ZnCdSiS4 [Imma, #74]; PET-MAD-S 1.6+D3(BJ) (machine-learned potential); atomic volume 19 A^3/atom
Nb2TaC3 [R32, #155]; DFT-PBEsol; bulk modulus K 295 GPa
MoSTe [R3m, #160], 2D sheet, 1 layer thick; DFT (LDA); calculated minimum direct band gap 1.525 eV
rucklidgeite (Bi2PbTe4), 2D sheet, 1 layer thick; HSEsol; IP 5.8 eV